First-principles data

Compound	Symmetry	System	Functional	Remark	Result
Ba2NbSnO6	P4/mmm	-	GGA-PBE	doubtful	DOS within ~0.2 eV of E<sub>F</sub> 0.193 states/eV per atom
CdZn2O3	Imm2	-0.75% biaxial strain in the (100) plane	GGA-PBE	-	strain energy 0.936 meV per atom; average in-plane stress (tensile positive) -1.328 GPa
orthorhombic NbVTaCN<sub>2</sub>	#38	biaxially strained by +1.5% in the (010) plane	SCAN	-	DOS within ~0.4 eV of E<sub>F</sub> 0.281 states/eV per atom
tetragonal PrLa<sub>3</sub>O<sub>4</sub>Cl<sub>4</sub>	#107	-	MACE-MPA-0 (machine-learned potential)	-	mean atomic volume 19.4 Å³/atom